Calculated properties

formula; symmetry; case; method; remark; log₁₀ K_pair at 100 °C (dilute-limit equilibrium ratio of pair concentration to the product of isolated-solute concentrations, all per host atom); log₁₀ K_pair at 400 °C (dilute-limit equilibrium ratio of pair concentration to the product of isolated-solute concentrations, all per host atom)
hexagonal Ru; P6_3/mmc, hexagonal; Si_Ru + N_i defect complex, 96 atoms in the defect-free supercell; r2SCAN; "not checked against measurements; the interaction reaches far, so further shells and periodic images may matter; only an order of magnitude, with no vibrational entropy"; 7.5; 4.6
cubic Mo; Im-3m, cubic; Cl_Mo + H_i defect complex, 108 atoms in the defect-free supercell; r2SCAN; "not checked against measurements; only an order of magnitude, with no vibrational entropy"; 8.8; 4.8
cubic Rh; Fm-3m, cubic; F-O complex (off-center substitutional F at the Rh site, interstitial O), 108 atoms in the defect-free supercell; RPBE on rescaled r²SCAN geometries; "not checked against measurements; may include binding to the vacancy beside F; the interaction reaches far, so further shells and periodic images may matter; only an order of magnitude, with no vibrational entropy"; 15.6; 8.5
tetragonal CuAl2; I4/mcm, tetragonal; Ru_Cu + C_i defect complex, θ phase, 96-atom host supercell; PBEsol on rescaled r²SCAN geometries; "not checked against measurements; only an order of magnitude, with no vibrational entropy"; 4.2; 2.9
cubic Nb; Im-3m, cubic; H-N interstitial pair, 108 atoms in the defect-free supercell; r2SCAN; "not checked against measurements; the interaction reaches far, so further shells and periodic images may matter; only an order of magnitude, with no vibrational entropy"; 1.4; 1.1
cubic NiAl; Pm-3m, cubic; defect pair of ruthenium and off-center oxygen, each replacing one nickel atom,, CsCl prototype, 108 atoms in the defect-free supercell; PBEsol on rescaled r²SCAN geometries; "not checked against measurements; may include binding to the vacancy beside O; only an order of magnitude, with no vibrational entropy"; 2.7; 2.1